DFT results

NiSi (Pnma), Ge-O pair (Ge on Si's site and O off-centre on a vacant Ni site), MnP type structure, 96-site supercell, 2.86 Å apart, on lattice sites 2.39 Å apart, sharing no host neighbours, O beside 3 Si by r²SCAN → relaxation volume change ΔV<sub>rel</sub> on pairing -0.5 Å3, maximum host-atom displacement 0.32 angstrom, QTAIM atomic charge q(Ge) 0.27 e, minimum Ge-Ni distance 2.32 angstrom, distance of the germanium atom from its nominal lattice position 0.08 angstrom, QTAIM atomic charge q(O) -1.73 e
molybdenum (Im-3m, cubic), interstitial O paired with Ag substituting for Mo, 108-site supercell, 2.11 Å apart, sharing no host neighbours, O beside 5 Mo by r²SCAN → relaxation volume change ΔV<sub>rel</sub> on pairing -0.5 Å3, maximum host-atom displacement 0.35 angstrom, QTAIM atomic charge q(Ag) -0.43 e, minimum Ag-Mo distance 2.62 angstrom, distance of the silver atom from its nominal lattice position 0.52 angstrom, QTAIM atomic charge q(O) -1.23 e
Ir (Fm-3m), Mn-H pair (Mn on Ir's site and interstitial H), 108-site supercell, 3.28 Å apart, sharing 3 host neighbours, H beside 6 Ir by r²SCAN → relaxation volume change ΔV<sub>rel</sub> on pairing 0.0 Å3, maximum host-atom displacement 0.05 angstrom, QTAIM atomic charge q(Mn) 0.99 e, minimum Mn-Ir distance 2.71 angstrom, distance of the manganese atom from its nominal lattice position 0.01 angstrom, QTAIM atomic charge q(H) 0.01 e
ruthenium metal (P6<sub>3</sub>/mmc, hexagonal), Cl-H complex (off-center substitutional Cl at the Ru site, interstitial H), 96-site supercell, 2.13 Å apart, sharing no host neighbours, Cl beside 3 Ru, H beside 3 Ru by r²SCAN → relaxation volume change ΔV<sub>rel</sub> on pairing 0.6 Å3, maximum host-atom displacement 0.11 angstrom, QTAIM atomic charge q(Cl) -0.46 e, minimum Cl-Ru distance 2.26 angstrom, distance of the chlorine atom from its nominal lattice position 0.65 angstrom, QTAIM atomic charge q(H) -0.20 e